Simulation summary

With DFT-r2SCAN, we obtain for Sr₄AgGa [#15] an electron occupation of the 4d subshell per silver atom of 9.9, a mean energy of the filled silver 4d states measured from the Fermi level of -5.04 eV, an electron occupation of the 4s subshell per gallium atom of 1.7, a mean energy of the filled gallium 4s states measured from the Fermi level of -5.65 eV, an electron occupation of the 4p subshell per gallium atom of 3.6 and a mean energy of the filled gallium 4p states measured from the Fermi level of -0.91 eV. With DFT-r2SCAN, we obtain for Sc₃Nb₂C₄ [#12] an electron occupation of the 3d subshell per scandium atom of 1.7, an electron occupation of the 4d subshell per niobium atom of 3.9, an electron occupation of the 2p subshell per carbon atom of 3.3 and a mean energy of the filled carbon 2p states measured from the Fermi level of -2.73 eV. With r2SCAN+rVV10, we obtain for AuSbS₂ [#2] an electron occupation of the 5d subshell per gold atom of 9.5, an occupied Au 5d band centre relative to the VBM of -3.10 eV, an electron occupation of the 5s subshell per antimony atom of 1.8, an occupied Sb 5s band centre relative to the VBM of -8.27 eV, an electron occupation of the 5p subshell per antimony atom of 2.5 and an electron occupation of the 3p subshell per sulfur atom of 4.6. With DFT-r2SCAN, we obtain for WMnRhIr [Pmmm] an electron occupation of the 5d subshell per iridium atom of 7.9 and a mean energy of the filled iridium 5d states measured from the Fermi level of -3.64 eV. With r2SCAN+rVV10, we obtain for Ba₆Sb₂PCl₃ [#12] an electron occupation of the 5p subshell per barium atom of 6.0, an occupied Ba 5p band centre relative to the VBM of -13.23 eV, an electron occupation of the 5s subshell per antimony atom of 1.8, an occupied Sb 5s band centre relative to the VBM of -7.30 eV, an electron occupation of the 5p subshell per antimony atom of 5.0 and an occupied Sb 5p band centre relative to the VBM of -0.46 eV. With DFT-r2SCAN, we obtain for K2PbO2 [P-1] an electron occupation of the 3p subshell per potassium atom of 5.9, an occupied K 3p band centre relative to the VBM of -12.95 eV, an electron occupation of the 6s subshell per lead atom of 1.5, an occupied Pb 6s band centre relative to the VBM of -6.44 eV, an electron occupation of the 6p subshell per lead atom of 1.4 and an occupied Pb 6p band centre relative to the VBM of -2.03 eV. Calculations on CrV₂Se₆ [#12] with r2SCAN+rVV10 yield an electron occupation of the 3d subshell per chromium atom of 4.9, a mean energy of the filled chromium 3d states measured from the Fermi level of -2.09 eV, an electron occupation of the 3d subshell per vanadium atom of 3.8, a mean energy of the filled vanadium 3d states measured from the Fermi level of -2.29 eV, an electron occupation of the 4p subshell per selenium atom of 4.4 and a mean energy of the filled selenium 4p states measured from the Fermi level of -2.94 eV. With DFT-r2SCAN, we obtain for CaSn(PO₄)₂ [#147] an electron occupation of the 5s subshell per tin atom of 0.6, an occupied Sn 5s band centre relative to the VBM of -8.43 eV, an electron occupation of the 5p subshell per tin atom of 0.9, an occupied Sn 5p band centre relative to the VBM of -6.01 eV, an electron occupation of the 3p subshell per phosphorus atom of 1.1 and an occupied P 3p band centre relative to the VBM of -5.05 eV. With DFT-r2SCAN, we obtain for SrPdCuGa₂ [#119] an electron occupation of the 4d subshell per palladium atom of 9.4, a mean energy of the filled palladium 4d states measured from the Fermi level of -3.35 eV, an electron occupation of the 3d subshell per copper atom of 9.7, a mean energy of the filled copper 3d states measured from the Fermi level of -3.10 eV, an electron occupation of the 4s subshell per gallium atom of 1.4 and a mean energy of the filled gallium 4s states measured from the Fermi level of -6.42 eV. With r2SCAN+rVV10, we obtain for GaSbTe₂ [#166] an electron occupation of the 4s subshell per gallium atom of 1.7, a mean energy of the filled gallium 4s states measured from the Fermi level of -5.09 eV, an electron occupation of the 4p subshell per gallium atom of 1.6, an electron occupation of the 5s subshell per antimony atom of 1.9, a mean energy of the filled antimony 5s states measured from the Fermi level of -9.40 eV and an electron occupation of the 5p subshell per antimony atom of 2.8. Calculations on La₂Au₄InGa₃ [#115] with DFT-r2SCAN yield an electron occupation of the 5d subshell per lanthanum atom of 2.1, a mean energy of the filled lanthanum 5d states measured from the Fermi level of -2.38 eV, an electron occupation of the 4f subshell per lanthanum atom of 0.2, a mean energy of the filled lanthanum 4f states measured from the Fermi level of -1.88 eV, an electron occupation of the 5d subshell per gold atom of 9.5 and a mean energy of the filled gold 5d states measured from the Fermi level of -5.06 eV. With r2SCAN+rVV10, we obtain for C₆H₁₀O₅ [#5] an electron occupation of the 2p subshell per carbon atom of 2.5, an occupied C 2p band centre relative to the VBM of -5.15 eV, an electron occupation of the 1s subshell per hydrogen atom of 0.6, an occupied H 1s band centre relative to the VBM of -5.20 eV, an electron occupation of the 2p subshell per oxygen atom of 4.6 and an occupied O 2p band centre relative to the VBM of -3.95 eV. With r2SCAN+U, we obtain for K₅NaCe₂(SO₄)₆ [#12] an electron occupation of the 3p subshell per sulfur atom of 1.2, an occupied S 3p band centre relative to the VBM of -7.98 eV, an electron occupation of the 2p subshell per oxygen atom of 4.9 and an occupied O 2p band centre relative to the VBM of -4.68 eV. With DFT-r2SCAN, we obtain for HfFe4Ag [F-43m] an electron occupation of the 5d subshell per hafnium atom of 3.3, a mean energy of the filled hafnium 5d states measured from the Fermi level of -2.41 eV, an electron occupation of the 3d subshell per iron atom of 6.8, a mean energy of the filled iron 3d states measured from the Fermi level of -2.48 eV, an electron occupation of the 4d subshell per silver atom of 9.7 and a mean energy of the filled silver 4d states measured from the Fermi level of -5.33 eV. With DFT-r2SCAN, we obtain for MgCoRhGa [F-43m] an electron occupation of the 3d subshell per cobalt atom of 7.9, a mean energy of the filled cobalt 3d states measured from the Fermi level of -1.77 eV, an electron occupation of the 4d subshell per rhodium atom of 8.6, a mean energy of the filled rhodium 4d states measured from the Fermi level of -2.55 eV, an electron occupation of the 4s subshell per gallium atom of 1.3 and a mean energy of the filled gallium 4s states measured from the Fermi level of -7.30 eV. With DFT-r2SCAN, we obtain for Nb10Ge6S [P-31m] an electron occupation of the 4d subshell per niobium atom of 4.3, a mean energy of the filled niobium 4d states measured from the Fermi level of -2.79 eV, an electron occupation of the 4s subshell per germanium atom of 1.2, a mean energy of the filled germanium 4s states measured from the Fermi level of -9.82 eV, an electron occupation of the 4p subshell per germanium atom of 2.8 and a mean energy of the filled germanium 4p states measured from the Fermi level of -3.85 eV. With DFT-r2SCAN, we obtain for Sc₂Pd₂Al [#15] an electron occupation of the 3d subshell per scandium atom of 1.7, a mean energy of the filled scandium 3d states measured from the Fermi level of -2.08 eV, an electron occupation of the 4d subshell per palladium atom of 9.3, a mean energy of the filled palladium 4d states measured from the Fermi level of -3.89 eV, an electron occupation of the 3p subshell per aluminum atom of 2.6 and a mean energy of the filled aluminum 3p states measured from the Fermi level of -2.65 eV. With DFT-r2SCAN, we obtain for CaMg₃In₄ [#123] an electron occupation of the 5s subshell per indium atom of 1.5, a mean energy of the filled indium 5s states measured from the Fermi level of -5.34 eV, an electron occupation of the 5p subshell per indium atom of 2.7 and a mean energy of the filled indium 5p states measured from the Fermi level of -2.64 eV. Calculations on Fr₂RaP₂O₆ [#166] with DFT-r2SCAN yield an electron occupation of the 3p subshell per phosphorus atom of 1.5, an occupied P 3p band centre relative to the VBM of -5.00 eV, an electron occupation of the 2p subshell per oxygen atom of 5.2 and an occupied O 2p band centre relative to the VBM of -2.62 eV. Calculations on CaMg₃Au [#11] with DFT-r2SCAN yield an electron occupation of the 5d subshell per gold atom of 9.8 and a mean energy of the filled gold 5d states measured from the Fermi level of -5.05 eV. Calculations on CaPd₄ZnAl₂ [#166] with DFT-r2SCAN yield an electron occupation of the 4d subshell per palladium atom of 9.5, a mean energy of the filled palladium 4d states measured from the Fermi level of -3.47 eV, an electron occupation of the 3d subshell per zinc atom of 10, a mean energy of the filled zinc 3d states measured from the Fermi level of -7.63 eV, an electron occupation of the 3p subshell per aluminum atom of 2.4 and a mean energy of the filled aluminum 3p states measured from the Fermi level of -3.21 eV. Calculations on C₁₂H₁₄Cl₂N₂OSZn [#2] with r2SCAN+rVV10 yield an electron occupation of the 2p subshell per carbon atom of 2.9, an occupied C 2p band centre relative to the VBM of -4.92 eV, an electron occupation of the 2p subshell per oxygen atom of 4.9, an occupied O 2p band centre relative to the VBM of -3.01 eV, an electron occupation of the 3p subshell per sulfur atom of 2.7 and an occupied S 3p band centre relative to the VBM of -4.27 eV. With DFT-r2SCAN, we obtain for Mg2ScTi3S8 [R-3m] an electron occupation of the 3d subshell per scandium atom of 1.6, an electron occupation of the 3d subshell per titanium atom of 2.6, a mean energy of the filled titanium 3d states measured from the Fermi level of -2.84 eV, an electron occupation of the 3p subshell per sulfur atom of 5.0 and a mean energy of the filled sulfur 3p states measured from the Fermi level of -3.85 eV. Calculations on Y5RuAg4 [P4/mmm] with DFT-r2SCAN yield an electron occupation of the 4d subshell per yttrium atom of 2.1, a mean energy of the filled yttrium 4d states measured from the Fermi level of -1.92 eV, an electron occupation of the 4d subshell per ruthenium atom of 7.5, a mean energy of the filled ruthenium 4d states measured from the Fermi level of -1.78 eV, an electron occupation of the 4d subshell per silver atom of 9.7 and a mean energy of the filled silver 4d states measured from the Fermi level of -5.28 eV.